Calculated properties

* (2×1)-reconstructed Si0.5Ge0.5(100) with each dimer atom capped by one H, reaction Si-H* + Ru(tmm)(CO)3 → Si-Ru(CO)3(tmm·H)* (Ru(tmm)(CO)3 = tricarbonyl(trimethylenemethane)ruthenium), 1.22 nm² cell, gas at 10 Pa: transition-state theory on ωB97M-V//r2SCAN+rVV10 (remark: r2SCAN+rVV10 missed its lab check on sticking probabilities; from a constrained structure, not a true saddle; one random arrangement of the alloy; with estimated vibrations) base-10 logarithm of the unimolecular rate constant from the adsorbed state in s⁻¹ at 250 °C -7.9
* the intermediate in the aqueous cleavage of the Hf-N bond of Hf(OH)3-NH2 (a cluster model of the oxidised surface of a nitride of Hf) by HF, 3 further explicit waters, etchant at 1 mol/L, a path on which the metal first binds the new group; at this point: with the bond whole and a new group other than water on the metal: ωB97M-V/SMD//B3LYP-D4 Hf-N Wiberg bond order (bond to the leaving group) 0.33, net atomic charge of the hafnium centre from intrinsic atomic orbitals 1.73 e, charge of the departing N atom in the intrinsic atomic orbital basis -0.80 e, bond order (Wiberg) of the new Hf–F linkage 0.61
* polar Pca2₁ phase of ZrO2 with 6.25 cat.% B and compensating vacancies on 1.56% of O sites, stress-free, one quasi-random Zr30B2O63 cell, uniform polarization reversal through the tetragonal structure: HSE06 on r2SCAN+rVV10 geometries (remark: not checked against measurements; the saddle didn't fully converge; the band's highest image may be no saddle; the tetragonal structure is distorted) activation barrier for ferroelectric switching 70.5 meV per formula unit
* O-transfer step from adsorbed N2O to the Cu(111) surface, N2O* → N2* + O*: rev-vdW-DF2 (remark: not checked against measurements) ΔE_r (each adsorbed species calculated separately) -1.95 eV